Calculated properties

hydrolytic cleavage of the germanium–silicon bond of the SiGe model compound Ge(SiH3)3-SiH3 facilitated by aqueous NH3, explicit solvation by 3 extra waters, 1 molar etchant, direct channel, not via an adduct | LC-ωPBE-D3(BJ)/SMD//B3LYP-D4 (remark: this method missed its lab check; ωB97M-V's barriers for Ge and SiGe are far above those from measured etch rates) | Gibbs energy barrier at 25 °C (largest rise from the reactants or any minimum reached first): 198.5 kJ/mol | log10 of the Eyring rate per bond in s⁻¹ (25 °C, 1 mol/L of etchant): -22.0
the aqueous cleavage of the Ge-N bond of GeF3-NH2 (a cluster model of the oxidised surface of a nitride of Ge) by H2O2 (keeping its O-O bond), 3 further explicit waters, etchant at 1 mol/L, an alternative to the lowest path found, associative path | ωB97M-V/SMD//B3LYP-D4 (remark: this method missed its lab check; rough, as a constrained structure stands in for a saddle; a structure keeps a stray imaginary mode) | Gibbs energy barrier at 25 °C (largest rise from the reactants or any minimum reached first): 85.3 kJ/mol
cleavage of the Si-N bond in SiF3-N(SiH3)2 (Si3N4 cluster model) by aqueous HF in the presence of acetic acid, explicit solvation by 3 extra waters, 1 molar etchant in preassociated form, associative channel, distinct from the lowest channel identified | LC-ωPBE-D3(BJ)/SMD//B3LYP-D4 (remark: this method missed its lab check; ωB97M-V's Si-N barriers are far below those from measured etch rates) | Gibbs energy barrier at 25 °C (largest rise from the reactants or any minimum reached first): 30.0 kJ/mol
cleavage of the Si-N bond of Si(OH)3-N(SiH3)2, a silicon nitride model cluster, by H₂O with acetic acid assistance in water, 3 extra explicit H2O, [etchant] = 1 M, associative alternative to the lowest pathway found | ωB97M-V/C-PCM//B3LYP-D4 (remark: this method missed its lab check; ωB97M-V's Si-N barriers are far below those from measured etch rates) | Gibbs energy barrier at 25 °C (largest rise from the reactants or any minimum reached first): 88.4 kJ/mol